Calculated properties

With LAK on r2SCAN geometries, we obtain for a Ga atom (bonded to 5 O; to 4 O without the defect; 3.81 Å from the defect) at interstitial H (charge -1; as H on metal; nearest metals Ga at 1.6 Å, Zn at 1.8 Å, Ga at 2.8 Å, Ga at 2.9 Å and Ga at 3.0 Å) in amorphous In-Ga-Zn oxide (In:Ga:Zn = 1:4:1) (remark: such values missed their lab check; a learned potential made the glass; usually not the lowest form at this charge) a C_Q(⁷¹Ga) of -20.8 MHz.
With r²SCAN, we obtain for an O atom (bonded to 2 In and 1 Ga; 3.68 Å from the defect) at interstitial H (charge -1; as a hydroxyl; nearest metals In at 2.6 Å, Ga at 2.6 Å, In at 2.7 Å, Ga at 2.8 Å and In at 2.8 Å) in amorphous InGaZnO_x (In/Ga/Zn molar ratio 2/3/1) (remark: such values missed their lab check; a learned potential made the glass; metals trap two of the electrons, and in HSE06 such forms are almost never as stable as charge +1; includes a lasting rearrangement of the glass) a C_Q(¹⁷O) of 5.47 MHz and a quadrupolar asymmetry of 0.53.
With r2SCAN+rVV10, we obtain for the reaction P2(g) → P2* (adsorption of a growth species) on adsorbate-free AlAs(110) (computational cell spanning 1.36 nm^2) a shortest bond from the adsorbed P to the surface's Al of 2.38 Å and a shortest bond from the adsorbed P to the surface's As of 2.51 Å.
Calculations on the band of the symmetric C-H stretch of CH3 bonded to Si (3 modes per cell) at the reacting site after the step O-H* + SiMe3(NMe2) → O-SiMe3* + HNMe2 on hydroxylated monoclinic ZrO2(001), with 7.5 bridging OH per nm² (1.1 nm² cell) with r2SCAN+rVV10 (remark: the product may have lower forms) yield a mean length of the bonds involved in the stretch of 1.095 Å and a longitudinal Cartesian force constant between the bonded atoms of 29.9 eV/Å².
With GGA-PBEsol, we obtain for the band of the umbrella of CH3 bonded to Si (3 modes per cell) at the reacting site after the step S-H* + SiMe3(NMe2) → S-SiMe3* + HNMe2 on Ge(100)-(2×1), with one SH and one H on each dimer, and every SH on the same side of the row (1.3 nm² cell) (remark: not checked against measurements; the product may have lower forms; rough, from few k-points) a sum of the two in-plane components of the infrared intensity per cell of 94 km/mol.
With HISS, we obtain for Sc on Hf's site in HfSiO4 (space group I41/amd) (net spin 2 μB at charge +1 and 1 μB at charge 0) (remark: the same atoms are lower as another defect) a ΔQ (+1/0) of 2.71 amu^½ Å and a maximum displacement of any atom between the q = +1 and q = 0 geometries of 0.17 Å.
With RPBE, we obtain for interfacial Ni at coincident Ru(0001)/low-quartz SiO2(0001) (O-terminated) (1 solute per 0.82 nm², 13:4 surface unit cell match, twist angle 13.9°, SiO2 strain -0.9% and -0.9%) (remark: not checked against measurements; an idealized interface, with no sites tried inside the SiO2) a min E_seg vs. substitutional solute in bulk Ru (E_seg < 0: segregation favored) of 0.07 eV.
Calculations on a C atom (in C5H7O2, which has no bond to the surface; bonded to 3 H and C; one of 2 alike) of reacted acetylacetone (enol) (split into C5H7O2 (with no bond to the surface) and H (on N)) on GaN(10-10), with one NH2 on each top Ga and one H on each top N (coverage 1.01 per nm²) with HSE06 ΔSCF on r2SCAN+rVV10 geometries (remark: its lab check passed, but had no case like this; other products may be lower) yield a C 1s binding energy (referenced to the vacuum level of the adsorbate-free surface, calibrated to one measured line) of 289.41 eV.
Calculations on an In vacancy near the interface of pseudomorphic In0.5Ga0.5As on InP(001) (0.8 Å into the InP from interface 1, at a site bonded to 2 As + 2 P) with HSE06 (remark: one site in one model; a metastable level; the defect moves or rebonds away from this site; this method missed its lab check) yield a (+3/+2) charge transition level above the VBM of In0.5Ga0.5As of 0.21 eV, a thermodynamic transition level (+3/+2), energy below the conduction band edge of In0.5Ga0.5As of 0.30 eV, a (+3/+2) charge transition level above the VBM of InP of 0.68 eV and a thermodynamic transition level (+3/+2), energy below the conduction band edge of InP of 0.64 eV.
Calculations on 3C-SiC (F-43m) with Be on 3.12% of the C sites (1.5×10²¹ cm⁻³) (periodic array of neutral dopants, at the undoped r2SCAN lattice, site symmetry -42m, no spin-orbit coupling) with HSE06 on r2SCAN geometries (remark: not checked against measurements; another form is close in energy, and other methods may prefer it) yield a total magnetization per dopant atom of 2 μB, a μ(Be) of 0.42 μB and a magnetic moment on the atoms neighboring Be of 0.42 μB.
With BEEF-vdW on rev-vdW-DF2 geometries, we obtain for an ordered monolayer of the thiol C18H38S (R-SH → RS* + ½ H2, R = octadecyl) on (0001) face of bare rhenium (coverage 4.36 molecules nm⁻², 2 per surface cell) (remark: this kind of calculation missed its lab check; such changes were mostly too negative) a ΔWF upon coating of -1.70 eV.
Calculations on a K-for-Al substitution in Ti2AlN (space group P63/mmc) with r²SCAN (remark: not checked against measurements) yield a solution energy of K relative to bulk K and bulk Al of 5.65 eV.
Calculations on a Zn atom (bonded to 4 O; 3.30 Å from the defect) at an O vacancy with one H 3.9 Å away (charge -1; as H on metal; the missing O was bonded to 3 Ga; the metals nearest to the vacant site are Ga at 1.3 Å, Ga at 1.5 Å, Zn at 1.8 Å, Zn at 3.2 Å and Zn at 3.3 Å) in amorphous Ga-Zn oxide (Ga:Zn = 1:1) with HSE06 on r2SCAN geometries (remark: such values missed their lab check; a learned potential made the glass; metals trap two of the electrons) yield a ⁶⁷Zn quadrupolar coupling constant C_Q of 16.7 MHz.
Calculations on Ga-substituted diamond (Fd-3m, Ga/(Ga+C) = 0.781%, Ga content 1.4×10²¹ cm⁻³) (neutral dopants in a periodic supercell, undoped r2SCAN lattice parameters, without SOC) with r²SCAN (remark: not checked against measurements; its carriers are neither clearly free nor bound; the valence band edge is ill-defined) yield a calculated average position of the spin-minority impurity-derived gap band with respect to the valence band top of 0.33 eV, a calculated E_min − EV for the minority-spin impurity band in the band gap of 0.14 eV, a calculated top of the minority-spin in-gap impurity band relative to the VBM of 0.60 eV, an in-gap impurity band (IB) occupancy for minority spin of 62 %, a fraction of the minority-spin in-gap impurity band localized on Ga of 20 % and a degree of localisation of the minority-spin in-gap impurity band on the atoms neighbouring Ga of 29 %.
Calculations on the Zn-Si pair (Zn(Al)–Si(Al)) in 2H-AlN (ground-state structure at each charge state q) with r²SCAN (remark: not checked against measurements) yield a lowest eigenvalue of the elastic dipole tensor in charge state +1, with the Fermi level at the VBM (positive for lattice expansion) of -2.1 eV, a P2 (principal elastic dipole components ordered P1 ≤ P2 ≤ P3, positive = expansive), q = +1, EF = E_VBM of -1.3 eV and a most positive principal value of the elastic dipole tensor for charge state +1, Fermi level pinned at the VBM (positive for an expansive defect) of 2.6 eV.
Calculations on the transition state for conversion of B(CH3)3 and HI into BI(CH3)2 and CH4 by homogeneous vapor-phase protonolysis (reaction path with spin multiplicity 1) with ωB97X-D3(BJ) yield a breaking B–C bond length of 1.72 Å, a Mayer bond order (MBO) of the B–C bond being broken of 0.83, a breaking H–I bond length of 1.86 Å, a Mayer bond order (MBO) of the H–I bond being broken of 0.49, a B-I distance (forming bond) of 2.60 Å and a Mayer bond order of the forming B-I bond of 0.50.